Computed values

Bi<sub>2</sub>AgS<sub>3</sub>Cl in P2<sub>1</sub>/m, No. 11, (001) in-plane biaxial strain of -2%
functional: DFT-PBEsol
longest Bi–neighbour distance in the first coordination sphere: 3.199 angstrom
out-of-plane strain normal to (001): 2.330 %

Bi<sub>4</sub>Ba<sub>5</sub> in Cmce, No. 64, under 0.5 GPa pressure
functional: DFT-r2SCAN
longest Bi–neighbour distance in the first coordination sphere: 3.598 angstrom
(V − V<sub>0</sub>)/V<sub>0</sub>: -1.745 %

LaAuSbBi in Pmm2, No. 25, uniaxial strain ∥ [001]: -2%
functional: DFT-r2SCAN
longest Bi–neighbour distance in the first coordination sphere: 3.485 angstrom
mean lateral strain ε<sub>lat</sub>: 0.787 %

BiLuLa<sub>3</sub>Sb<sub>3</sub> in Amm2, No. 38, (001) in-plane biaxial strain of +1.5%
functional: DFT-r2SCAN
longest Bi–neighbour distance in the first coordination sphere: 3.337 angstrom
out-of-plane strain normal to (001): -1.063 %

Bi<sub>2</sub>Zr<sub>3</sub>Sb in Cmcm, No. 63, uniaxial strain ∥ [010]: -3%
functional: DFT-r2SCAN
longest Bi–neighbour distance in the first coordination sphere: 3.304 angstrom
mean lateral strain ε<sub>lat</sub>: 0.703 %

BiCoLa<sub>2</sub>Ca in Imma, No. 74, (001) in-plane biaxial strain of +1%
functional: DFT-r2SCAN
longest Bi–neighbour distance in the first coordination sphere: 3.803 angstrom
out-of-plane strain normal to (001): -0.609 %

Li6TaBiO8 in Fmm2, -2% uniaxial strain along [010]
functional: DFT-HSE06
longest Bi–neighbour distance in the first coordination sphere: 2.187 angstrom
mean lateral strain ε<sub>lat</sub>: 0.489 %

BiSbO<sub>2</sub>Se in Cmmm, No. 65, (001) in-plane biaxial strain of -2.25%
functional: DFT-r2SCAN
longest Bi–neighbour distance in the first coordination sphere: 2.348 angstrom
out-of-plane strain normal to (001): 1.187 %

Pb4Bi4Se5Te5 in Pm, +1.6% biaxial strain in the (001) plane
functional: r2SCAN+rVV10
longest Bi–neighbour distance in the first coordination sphere: 3.303 angstrom
out-of-plane strain normal to (001): -1.842 %

CsBi4Te6 in C2/m, +1% biaxial strain in the (100) plane
functional: DFT-HSE06
longest Bi–neighbour distance in the first coordination sphere: 3.568 angstrom
out-of-plane strain normal to (100): -0.430 %

BiCuO<sub>2</sub> in P2<sub>1</sub>/m, No. 11, (001) in-plane biaxial strain of -1.5%
functional: DFT-PBEsol
longest Bi–neighbour distance in the first coordination sphere: 2.669 angstrom
out-of-plane strain normal to (001): 2.064 %

Bi<sub>3</sub>As<sub>5</sub>Te<sub>6</sub> in Pm, No. 6, (001) in-plane biaxial strain of +1%
functional: DFT-r2SCAN
longest Bi–neighbour distance in the first coordination sphere: 3.231 angstrom
out-of-plane strain normal to (001): -1.389 %